With RPBE//rev-vdW-DF2, we obtain for the reaction AlClI3* → AlClI2* + I* on Al/Cu-terminated θ-CuAl2(101) an activation energy from the adsorbed reactant of 0.33 eV.
With rev-vdW-DF2//r²SCAN+rVV10, we obtain for a neutral Si atom on P's site in clean GaP(110) (1.25 nm² cell) (remark: r2SCAN+rVV10 missed its lab check) a total-energy difference E_surface layer − E_6th layer of -0.17 eV, a segregation energy from the 6th to the 2nd atomic layer, negative if favorable of -0.10 eV, a segregation energy, 6th atomic layer → 3rd atomic layer (negative = favourable) of -0.03 eV and a segregation energy from the sixth to the fourth atomic layer, negative if favourable of -0.04 eV.
With rev-vdW-DF2, we obtain for the band of the antisymmetric C-H stretch of CH3 bonded to In (4 modes per cell) at the reacting site after the step O-SiMe3* + InMe3 → O-InMe2* + SiMe4 (earlier: SiMe3(NMe2) binds at O-H and loses NMe2 as HNMe2) on alpha-cristobalite SiO₂ (101) surface carrying 4.9 × 10¹⁴ single silanols/cm² (computational cell 1.6 nm² in area) (remark: the product may have lower forms) a mean bond distance of the stretching bonds of 1.099 Å.
With harmonic transition-state theory on optB88-vdW//rev-vdW-DF2, we obtain for the reaction SiH2F2* → SiHF2* + H* on Si-terminated HfSi(210) (axes b < c < a) (remark: the same calculation in rev-vdW-DF2 missed its lab check on barriers) a base-10 logarithm of the forward reaction rate constant in s⁻¹ at 200 °C of 10.8, a base-10 logarithm of the forward reaction rate constant in s⁻¹ at 300 °C of 11.3, a base-10 logarithm of the forward reaction rate constant in s⁻¹ at 400 °C of 11.6, a log10 of the reverse rate constant in s⁻¹ at 300 °C, per site at unit coverages of 12.5 and a log10 of the reactive sticking coefficient at 300 °C of 0.0.
With ωB97X-D3(BJ), we obtain for gaseous Fe(CO)3(PF3) (name: tricarbonyl(trifluorophosphine)iron) (remark: a ground state's spin is unsure) a Hirshfeld charge on Fe of -0.04 e, a lowest carbonyl ligand Hirshfeld charge q(CO) of -0.03 e, a most positive stockholder (Hirshfeld) charge on a single carbon monoxide ligand of 0.01 e, a net charge on the trifluorophosphine ligand from Hirshfeld population analysis of 0.04 e, a Hirshfeld atomic spin population of iron of 1.68 and a lowest Hirshfeld spin population among the carbonyl ligands of 0.01.
Calculations on Ti on Si's site near the interface of SiO2 on the polar faces of 4H-SiC (1.3 Å into the 4H-SiC from interface 2, the C face, (000-1), of 4H-SiC against SiO2, at a site bonded to 4 C) with HISS (remark: one site in one model; one charge is only metastable; includes a wider rearrangement of the stack; not converged with the cell's size; its depth differs with its charge) yield a thermodynamic transition level ε(-2/-3) relative to the 4H-SiC valence band maximum of 4.47 eV.
With binary-encounter-Bethe (BEB) theory on G0W0 levels//ωB97X-D3(BJ), we obtain for gaseous GaH2Br (name: bromodihydridogallium) (remark: not checked against measurements) a σ_ion (total, electron impact, 100 eV) of 7.78 Å², a σ_ion (total, electron impact, 200 eV) of 6.10 Å², a σ_ion (total, electron impact, 500 eV) of 3.69 Å² and a σ_ion (total, electron impact, 1000 eV) of 2.31 Å².
With r²SCAN+rVV10, we obtain for the reaction Si-N + HCl → Si-Cl + H-N of one molecule with one Si-N bond in Si-rich hydrogenated amorphous silicon nitride (a-SiN:H, 13 at.% H, Si₅₂N₅₆H₁₆ supercell) (at one 1.76 Å bond picked for a low transition state, with the attacked Si bonded to 3 N and 1 Si, and the leaving N to 3 Si at angles of 106° and 117° to the bond, with the molecule beside it, before it reacts) (remark: the glass is a bond-switching model) a Bader atomic charge Q of the attacked silicon centre of 2.45 e, a Bader effective charge of the departing N atom of -2.28 e, a Bader effective charge of the Cl atom originating from the molecule of -0.38 e and a q_Bader(transferred H) of 0.34 e.
With optB88-vdW//rev-vdW-DF2, we obtain for the reaction Mo((CH₃)₃CN)2Cl₂* → Mo((CH₃)₃CN)Cl₂* + (CH₃)₃CN* on Mo(110) precovered with 11.4 Si per nm² (slab area 1.75 × 10⁻¹⁴ cm² per cell) (remark: the same calculation in rev-vdW-DF2 missed its lab check on clean surfaces' barriers; the surface itself rearranges; an adsorbed state may be short-lived; the barrier may be too high, as the path starts above the reactants' lowest state) an activation energy from the adsorbed reactant of 0.92 eV.
Calculations on a parallel bilayer of Sb2Te3 in AbCaB AbCaB stacking (sites lettered from the bottom, anions in capitals) with r²SCAN+rVV10 yield a distance from the top atomic plane of the lower layer to the bottom atomic plane of the upper layer of 3.214 Å, a rigid-layer shear (C) mode frequency of 9.6 1/cm and an out-of-plane rigid-layer mode frequency of 19.8 1/cm.
Calculations on an N atom (bonded to 1 N at 1.51 Å and 2 Si at 1.72 to 1.82 Å; 2.6 Å from the defect's centre; 3.5 Å into the amorphous Si3N4 from the interface) at interstitial O (charge 0; 2.4 Å into the amorphous Si3N4 from the interface) in a stack of SiO2 on Si3N4 with HSE06 ΔSCF (remark: atoms' shifts narrowly missed their lab check; one small model of the interface; atoms move off their sites) yield a N 1s core-level shift relative to the same atom in the defect-free structure of 0.86 eV.
Calculations on the O atom (of those within 4 Å) whose 1s level changes most at an O vacancy (charge +2) in a-InGaZnO₄ obtained at a quenching rate of 3 K ps⁻¹ with r²SCAN with half a core hole (remark: such values missed their lab check; a learned potential made the glass; some sites aren't minima in HSE06; some sites include a lasting rearrangement of the glass) yield a site-matched ΔEc of the O K edge relative to the pristine host, averaged over 3 sites bonded to 3 In of -0.13 eV, an average defect-induced shift in the spectral centroid of the O K edge, same atom with and without the defect, for the 3 absorbing sites bonded to 1 In, 2 Ga and 1 Zn of 0.04 eV, an average defect-induced shift in the spectral centroid of the O K edge, same atom with and without the defect, for the 4 absorbing sites bonded to 1 In, 1 Ga and 1 Zn of -0.01 eV and an average defect-induced shift in the spectral centroid of the O K edge, same atom with and without the defect, for the 4 absorbing sites bonded to 1 In, 1 Ga and 2 Zn of -0.27 eV.
Calculations on Ga at a substitutional site paired with S at a substitutional site in Si (charge 0, spin 1/2, about C3v symmetry, nucleus: S with 3 Si at 2.39 to 2.40 Å and 1 Ga at 2.59 Å, part of the defect, 2.39 Å from the atom with the most spin) with HSE06 hybrid DFT (remark: probably depends on the cell's size; the isotropic part lacks core polarization) yield a ³³S hfcc a_iso of 240 MHz and an anisotropic ³³S hyperfine parameter b (A∥ = a + 2b) of 2.72 MHz.
Calculations on a C atom (bonded to H, 2 C and Ni; one of 4 alike) of intact adsorbed NiCp2 on Ru(0001)-p(2×2)-O (θ = 1/4, hcp sites) (surface coverage 0.99 nm⁻²) with r²SCAN ΔSCF on r²SCAN+rVV10 geometries (remark: its lab check passed, but had no case like this; partly dissociated, with a bond stretched by over 18%) yield a C 1s core-level binding energy (CLBE, Fermi-level reference, aligned to one measured peak) of 283.59 eV.
Calculations on adsorbed cyclic CH(SiI₃)CHCHCHCH on the CoSi₂(110) surface exposing both Co and Si with rev-vdW-DF2 (remark: this method missed its lab check) yield a surface binding energy of the adsorbate, Eb (negative if bound) of -1.76 eV and a formation energy referenced to gas-phase HI, SiH₄, CH₄ and H₂ of 2.05 eV.
Calculations on a layer of adsorbed CO on aluminum-terminated NiAl (100) (slab area 1.0 × 10⁻¹⁴ cm² per cell) with r²SCAN+rVV10//rev-vdW-DF2 (remark: not checked against measurements; lies above a mixture of thinner and denser layers in rev-vdW-DF2) yield a ΔE_ads per adsorbate (mean, 6.0 nm^-2, negative = exothermic) of -1.50 eV and a ΔE_ads per adsorbate (mean, 8.0 nm^-2, negative = exothermic) of -1.27 eV.
With HSE06 on r²SCAN geometries, we obtain for an O atom (bonded to 3 In and 1 Zn at 2.04 to 2.26 Å) in amorphous In-Ga-Zn oxide (In:Ga:Zn = 3:2:1) (defect-free, quenched sample 6) (remark: such values missed their lab check; a learned potential made the glass; the sign means little, as η is near 1) an oxygen-17 quadrupolar coupling C_Q of -2.00 MHz.
Calculations on the gas-phase protolysis Pt(CH3)2CpF + HF → Pt(CH3)CpF2 + CH4 with PBE0-D3(BJ)//ωB97X-D3(BJ) (remark: the same calculation in ωB97M-V missed its lab check on activation energies; part of the path wasn't followed, so the barrier may be higher) yield an enthalpy barrier at 298 K with respect to the free reactants on the singlet potential energy surface of 140.9 kJ/mol.
Calculations on one Al atom adsorbed on the Co(0001) slab with an applied equibiaxial tensile strain of 1.5% with transition-state theory on r²SCAN+rVV10 with RPBE's prefactor (remark: not checked against measurements) yield a hop frequency per pathway in the easiest direction at 25 °C of 5.3e+09 s⁻¹, a hop frequency per pathway in the easiest direction at 100 °C of 1.8e+10 s⁻¹ and a hop frequency per pathway in the easiest direction at 250 °C of 7e+10 s⁻¹.
Calculations on the surface step IrF₂* + H* → IrF* + HF* on the (100) face of iridium with rev-vdW-DF2 yield a stretched Ir-F bond length in the TS geometry (bond breaking) of 2.10 Å, a F-H separation at the saddle point for the nascent bond of 1.44 Å, an imaginary frequency of the transition state (magnitude, rigid slab) of 526 1/cm, a net Bader charge on the adsorbate in the activated complex of -0.17 e and a ZPE correction to the forward barrier of -0.04 eV.
With RPBE//r²SCAN+rVV10, we obtain for the reaction Zr* + 4 F* + 2 CH3OH(g) → ZrF2(OCH3)2(g) + 2 HF(g) at the added Zr atom (originally bonded to 6 F) on β-ZrF4(100) with one added ZrF4 unit (1.54 nm² cell) (remark: r2SCAN+rVV10 missed its lab check on which materials etch) a total reaction energy per atom removed of 0.72 eV.
Calculations on the reaction O-H* + TiCp(OMe)3 → O-Ti(C5H5)(OMe)2* + MeOH (first ligand exchange) on hydroxylated anatase TiO₂(001) with 4.7 terminal OH/nm² (slab model with a 1.28 nm² lateral cell) with HSE06-D3(BJ)//r²SCAN+rVV10 (remark: not checked against measurements) yield a pre-reaction adsorption energy, negative when bound of -1.32 eV, an E_rxn (separated products vs. separated reactants) of -0.75 eV, an energy change from the separated reactants to the separated products, at the energetically preferred site found of -1.06 eV, a reaction energy excluding product desorption (separated reactants to adsorbed products) of -1.06 eV and a ΔE_des of the gaseous product of 0.30 eV.
Calculations on gaseous SbH2 (name: antimony dihydride) with binary-encounter-Bethe (BEB) theory on G0W0 levels//ωB97X-D3(BJ) (remark: not checked against measurements) yield an E(σ_max) for electron-impact ionization of 50 eV.
Calculations on an O atom (bonded to 2 Ga and 1 Zn; 2.88 Å from the defect) at interstitial H (charge -1; as H on metal; nearest metals In at 1.9 Å, In at 2.1 Å, Ga at 2.3 Å, Ga at 2.6 Å and In at 2.8 Å) in amorphous In-Ga-Zn oxide (In:Ga:Zn = 10:1:1) with LAK on r²SCAN geometries (remark: such values missed their lab check; a learned potential made the glass; usually not the lowest form at this charge) yield an oxygen-17 quadrupolar coupling C_Q of 3.57 MHz.
Calculations on a free-standing (10-11) film of 6 cation layers cut from hexagonal (P-3m1) La2O3 (indexed on a 3.9 × 3.9 × 6.1 Å cell, 2×1 cell, with 5 H2O taken up on each face per 55 Å² cell) with r²SCAN+rVV10 (remark: not checked against measurements) yield a mean d(M–O_4c) at the surface of 2.44 Å, an average Bader charge of 4-fold coordinated surface O of -1.36 e, an avg. M–OH bond length (surface OH, bound to 1 cation) of 2.55 Å, an average Bader charge of surface OH bonded to 1 cation of -0.73 e, an average bond length of surface OH bridging 2 metal atoms of 2.53 Å and an average Bader charge on surface OH groups coordinated to 2 metal atoms of -0.76 e.
With r2SCAN meta-GGA, we obtain for ZnO (P63mc) with P on 1.39% of the Zn sites (5.9×10²⁰ cm⁻³) (periodic array of neutral dopants, at the undoped r2SCAN lattice, a competing form, site symmetry m) (remark: not checked against measurements) an energy relative to the preferred configuration with 3m site symmetry of 0.47 eV, an average distance from P to its nearest neighbors of 1.986 Å, a smallest first-neighbour distance around phosphorus of 1.655 Å, a longest bond length around P of 2.973 Å and an off-site displacement of the phosphorus atom of 0.05 Å.
Calculations on Y-doped wurtzite AlN with Y on 8.33% of cation sites (film orientation (0001), +1% biaxial strain, single quasi-random Al₄₄Y₄N₄₈ supercell, lowest unconstrained path located for switching 48 formula units) with r2SCAN meta-GGA (remark: not checked against measurements) yield a switching barrier Eb of 65.5 meV per formula unit.
With r2SCAN meta-GGA, we obtain for Ni interstitial in a-Ni₅₀Ta₅₀ (largest-void insertion with ionic relaxation, mean of the per-site values) (remark: a learned potential made the glass) a Bader charge of Ni at the transition state of the easiest hop of -0.71 e, a Bader volume of Ni at the saddle point of the lowest-barrier hop of 13.0 Å3, a Ni magnetic moment at the saddle point of the easiest hop of 0 μ_B and a d_min(Ni–X), X = any atom, at the lowest-energy-barrier saddle point of 2.24 Å.
Calculations on a Ca-for-Al substitution paired with a Ca-for-Al substitution in aluminum nitride (AlN) (charge 0, spin 1, about C1 symmetry, nucleus: N with 2 Al at 1.84 to 1.85 Å and 2 Ca at 2.21 to 2.27 Å, with the most spin) with HSE06 hybrid DFT yield a smallest-magnitude principal value of the ¹⁴N hyperfine tensor of -8.42 MHz, an intermediate-magnitude principal value of the ¹⁴N hyperfine tensor of -8.80 MHz, a principal ¹⁴N hyperfine coupling constant of largest magnitude of 45.4 MHz and a core contribution to A_iso(¹⁴N) of -17.9 MHz.
With r²SCAN+rVV10, we obtain for a substrate-free cubic CeO₂ film (Fm-3m fluorite phase, (111) orientation, 6 cation layers) (1×2, bare, 1 Hf for Ce per cell (102 Å²), dopants in the topmost cation layer) (remark: not checked against measurements) a dopant-induced mean bond-vector change of cation layer 1 (layers counted from the face near the dopants) of 0.09 Å, a dopant-induced mean bond-vector change of cation layer 2 (layers counted from the face near the dopants) of 0.03 Å, a dopant-induced mean bond-vector change of cation layer 3 (layers counted from the face near the dopants) of 0.01 Å, a dopant-induced mean bond-vector change of cation layer 4 (layers counted from the face near the dopants) of 0.00 Å, a dopant-induced mean bond-vector change of cation layer 5 (layers counted from the face near the dopants) of 0.00 Å and a dopant-induced mean bond-vector change of cation layer 6 (layers counted from the face near the dopants) of 0.00 Å.
With r2SCAN meta-GGA, we obtain for a Si-for-Sb substitution in gallium antimonide (GaSb) (charge -1, Td symmetry, atom: the defect's Si, with 4 Ga as neighbours) an ωE (stiffest axis, all other atoms clamped) of 322 1/cm, a middle principal Einstein frequency of the atom with the rest of the lattice held fixed of 321 1/cm and an Einstein wavenumber along the softest principal axis (all other atoms fixed) of 321 1/cm.
With rev-vdW-DF2, we obtain for an ordered monolayer of the phosphonic acid C11H26NO3P (R-PO(OH)2 → RPO3H* + ½ H2, R = 11-aminoundecyl) on adsorbate-free Ta(110) surface (1-molecule cell, 4.35 molecules/nm²) (remark: not checked against measurements) a grafting energy per molecule from the vapour onto the ungrafted surface (favourable when negative) of -3.97 eV, an area-normalised energy of reaction between the uncoated substrate and the vapour (negative when exothermic) of -17.3 eV/nm² and a substrate work function before coating of 4.98 eV.